Simulation summary

crystal, symmetry, system, theory, remark, result
β-Si3N4(0001) with 6.0 NH2/nm² and 6.0 NH/nm², -, "band of the antisymmetric Si-N stretch of NH bonded to two Si (3 modes per cell) at the reacting site before the step N-H* + HfI4 → N-HfI3* + HI, supercell cross-section 1.5 nm²", rev-vdW-DF2, "not checked against measurements; less sure, as it couples to atoms that were held", "infrared intensity (per cell, field normal to the surface) 9.8 km/mol"
CoSi2, Fm-3m, "antisite disorder, long-range order parameter 0.50, where 1 is ordered and 0 random, begun with parallel moments", PBEsol, "the lattice partly rebuilt itself on relaxing; a cell changed shape, which a film might not allow; not fully relaxed", typical distance from Co to the nearest Co 2.53 Å; typical distance from Co to the nearest Si 2.23 Å; typical distance from Si to the nearest Si 2.45 Å
H3PO4-induced Si–N bond scission at the Si(NH2)2-NH unit of the silicon nitride model ring Si(NH2)2NH(SiH2NH)3 in water, -, "associative pathway, 3 additional explicit waters, etchant concentration 1 mol/L", ωB97M-V/SMD//B3LYP-D4, this method missed its lab check; ωB97M-V's Si-N barriers are far below those from measured etch rates, "Gibbs energy barrier at 25 °C (largest rise from the reactants or any minimum reached first) 32.0 kJ/mol; log10 of the Eyring rate per bond in s⁻¹ (25 °C, 1 mol/L of etchant) 7.2; log10 of the second-order Eyring rate constant per bond in L mol⁻¹ s⁻¹ (25 °C, dilute limit) 9.5"
Si3H8* → SiH3SiH2* + SiH3* on Cl-precovered (6.9 nm⁻²) Ni/Si-terminated NiSi(111), -, cell cross-section 1.16 nm^2, harmonic transition-state theory on RPBE//rev-vdW-DF2, "an adsorbed state may be short-lived; the reactant is unbound in this method, so this means little", log10 of the forward rate constant in s⁻¹ (200 °C) -15.8; log10 of the forward rate constant in s⁻¹ (300 °C) -11.1; log10 of the forward rate constant in s⁻¹ (400 °C) -7.7
α-cristobalite SiO2(101) slab bearing 4.9 single silanols (≡Si-OH) per square nanometer of surface, -, "band of the Si-O stretch of OH bonded to Si (mixed with the bend of OH bonded to Si; motion of the slab's own bonds; the lower in wavenumber of 2 such; one mode per cell) at the reacting site before the step O-Hf(C5H5)2Cl* + H2O → O-Hf(C5H5)2(OH)* + HCl (earlier: HfCp2Cl2 binds at O-H and loses Cl as HCl), supercell cross-section 1.6 nm²", r²SCAN+rVV10, such values missed their lab check in r2SCAN+rVV10, harmonic wavenumber 889 cm-1
"Si0.5Ge0.5(100), with OH on each dimer's Si and H on its Ge, on alternate sides of the row", -, "recoil ejection of Si(OH) from the surface, kick along the outward normal to the group Si(OH) as a whole, which has 3 Si-Ge bonds to the surface and whose Si lies 2.10 Å below the highest atom, 1.22 nm² cell at 0 K", RPBE on r²SCAN geometries, not checked against measurements, frozen-atom removal energy (to take neutral Si(OH) far away with every atom frozen) 4.79 eV
amorphous In-Ga-Zn-O (In:Ga:Zn = 4:1:1), -, "O atom (bonded to 1 In, 1 Ga and 1 Zn; 3.40 Å from the defect) at an O vacancy (charge 0; the missing O was bonded to 4 In; nearest metals In at 2.0 Å, In at 2.1 Å, In at 2.5 Å, In at 2.7 Å and Ga at 3.4 Å)", HSE06 on r²SCAN geometries, such values missed their lab check; a learned potential made the glass, quadrupole coupling C_Q of ¹⁷O 5.44 MHz
Ti2AlC, P6_3/mmc, "vacancy-mediated migration of Be, substitutional on the Al site, paired with V_Al", r2SCAN, this method missed its lab check, activation energy of diffusion at a fixed vacancy concentration 0.83 eV
Ir(EtCp)(chd) adsorbed on Ir(211) precovered with 7.7 NH per nm², -, "1.82 nm² cell, chd: 1,3-cyclohexadiene", rev-vdW-DF2, "this method missed its lab check on clean surfaces; an adsorbate's ring lies on the surface, and has nearly left its metal; it binds differently on the clean surface", change in adsorption energy from the clean surface (positive if weaker) 3.03 eV
the gas-phase ligand exchange V(N(CH3)2)4 + SiH2Cl2 → V(N(CH3)2)3Cl + SiH2ClN(CH3)2, -, -, ωB97X-D3(BJ), -, V-N distance (reacting bond in the first reactant) 1.85 Å; V-N Mayer bond order (reacting bond in the first reactant) 0.95; Hirshfeld charge on the V in the first reactant 0.43 e; Si-Cl distance (reacting bond in the second reactant) 2.04 Å; Si-Cl Mayer bond order (reacting bond in the second reactant) 1.18; Hirshfeld charge on the Si in the second reactant 0.35 e
gaseous Rh(Me-amd)2, -, "name: bis(N,N'-dimethylacetamidinato)rhodium", G0W0@ωB97X-D3(BJ)//ωB97X-D3(BJ), not checked against measurements, "binding energy of occupied level 13 (counted from the highest, with levels of like energy grouped) 10.1 eV; binding energy of occupied level 14 (counted from the highest, with levels of like energy grouped) 11.0 eV; binding energy of occupied level 15 (counted from the highest, with levels of like energy grouped) 11.3 eV; binding energy of occupied level 16 (counted from the highest, with levels of like energy grouped) 11.7 eV; binding energy of occupied level 17 (counted from the highest, with levels of like energy grouped) 12.1 eV; binding energy of occupied level 18 (counted from the highest, with levels of like energy grouped) 13.3 eV"
"Sr:ZrO2 in the antipolar Pbca phase, 6.25 cation% Sr, with compensating V_O on 3.12% of O sites", -, "on a (001) polar-phase template at +2% epitaxial strain, in its own energetically favored orientation, one Zr30Sr2O62 quasirandom configuration", HSE06 on r²SCAN+rVV10 geometries, not checked against measurements, energy relative to the polar Pca21 film -21.9 meV per formula unit
interstitial H in amorphous In-W oxide (In:W = 14:1), -, "charge -1, with H bonded to In at 1.83 Å, In at 1.86 Å, and 2.57 Å from the nearest O", r2SCAN, a learned potential made the glass; this method's wavenumbers just missed their lab check, highest harmonic wavenumber of H 1644 cm-1; Bader charge of H -0.40 e
amorphous carbon-doped silicon oxide (SiCOH) with a methyl/Si molar ratio of one third (represented by Si30C10O55H30), -, "reaction Si-O + HBr → Si-Br + H-O of one molecule with one Si-O bond, one typical bond, r = 1.63 Å, θ(Si–O–Si) = 144°, nearest neighbors of attacked Si: 3 O and 1 C, of leaving O: 2 Si", r²SCAN+rVV10, the glass is a bond-switching model, zero-point correction to the energy of the molecule beside the bond before it reacts (relative to the free gas and the empty glass) 0.05 eV
bare monoclinic HfO2(-111), -, "surface O atom (bonded to W of the adsorbate; 2.7 Å above the adsorbate-free surface's top heavy atom) beside the adsorbed product of the step WF5* → WF4* + F* (earlier: WF6 dissociates at its bond to F), coverage 0.76 per nm²", r²SCAN ΔSCF on r²SCAN+rVV10 geometries, "its lab check passed, but had no case like this; the product may have lower forms; less sure, as electrons probably drifted into a level that the hole pulls down", "core-level O 1s binding energy (from the vacuum level of the adsorbate-free surface, calibrated to one measured line) 536.78 eV; core-level O 1s binding-energy shift (relative to the substrate's own line) 1.30 eV; final-state (screening) part of the O 1s shift (relative to the substrate's own line) 0.31 eV"
gaseous AlF3(CO), -, name: carbonyltrifluoroaluminium, G0W0@ωB97X-D3(BJ)//ωB97X-D3(BJ), -, "binding energy of occupied level 1 (counted from the highest, with levels of like energy grouped) 14.6 eV"
third intermediate in the aqueous cleavage of the B-N bond of B(NH2)2-NHB(NH2)2 (a cluster model of boron nitride) by H3PO4, -, "3 further explicit waters, etchant at 1 mol/L, associative path; at this point: adduct", ωB97M-V/SMD//B3LYP-D4, -, B-N Wiberg bond order (bond to the leaving group) 0.67; intrinsic atomic orbital charge on the central B 0.78 e; intrinsic atomic orbital charge on the leaving N -0.70 e; B-O Wiberg bond order (new bond) 0.83
the aqueous cleavage of the Si-Si bond of SiH(SiH3)2-SiH3 (a cluster model of silicon) by F⁻, -, "6 further explicit waters, etchant at 1 mol/L, direct path with no adduct", LC-ωPBE-D3(BJ)/SMD//B3LYP-D4, this method missed its lab check; the change with temperature is unreliable, "log10 of the Eyring rate per bond in s⁻¹ (80 °C, 1 mol/L of etchant) -8.2"
Nb2N (diniobium nitride), P-31m, "Rh-for-N substitution (RhN), lowest-energy inequivalent site", optB86b-vdW on r²SCAN geometries, not checked against measurements, solution energy (against bulk Rh and N2) 6.63 eV
wurtzite zinc(II) oxide, P6_3mc, "N–vacancy complex (NO–VZn), charge -2, Cs symmetry, local vibrational mode: the highest of 3", r2SCAN, "its lab check passed, but had no case like this", isotope shift of the harmonic wavenumber (¹⁵N in place of ¹⁴N at the defect's N) -19.1 cm-1
Co5 cluster adsorbed on the clean (001) surface of monoclinic WO3, -, energetically preferred 3D or upright adsorption geometry, r²SCAN+rVV10, -, shortest Co-Co distance within the cluster 2.21 Å; shortest distance to a surface O atom 1.82 Å; net Bader charge on the cluster 2.10 e; net Hirshfeld spin moment on the cluster 9.7 μB; adhesion energy against the free cluster frozen in this shape (positive if bound) 7.56 eV
clean Co(0001) surface, -, "C atom (in C3H9Si; bonded to 3 H and Si; one of 3 alike) of the adsorbed product of the step SiHMe3 → SiMe3* + H*, at a coverage of 1.19/nm²", RPBE ΔSCF on r²SCAN+rVV10 geometries, not checked against measurements; the product may have lower forms, "core-level C 1s binding-energy shift (relative to C bonded to 3 H and Si in gaseous SiHMe3, after adding the adsorbate-free surface's work function) -1.66 eV"
amorphous In-Ga-Zn-O (In:Ga:Zn = 3:1:1), -, "O atom (bonded to 3 In and 1 Zn; 3.01 Å from the defect) at an O vacancy holding one H (charge +1; as H on metal; the missing O was bonded to 3 In and 1 Zn; nearest metals In at 2.1 Å, In at 2.2 Å, Zn at 2.6 Å, In at 2.7 Å and Zn at 2.9 Å)", r2SCAN, such values missed their lab check; a learned potential made the glass, quadrupole coupling C_Q of ¹⁷O 2.86 MHz; field-gradient asymmetry η 0.29
Sc at the Mo(001)/TiN(001) coincidence interface, -, "one solute per 0.79 nm² of interface, lattice-matched at 8:9 surface cells with a 45° twist, mismatch strain of -0.7% and -0.7% taken up by TiN", RPBE, "the same calculation in r2SCAN missed its lab check; an idealized interface, with no sites tried inside the TiN", Rice-Wang change in the work of separation per solute atom (negative if embrittling) (solute on the TiN fracture surface) 3.01 eV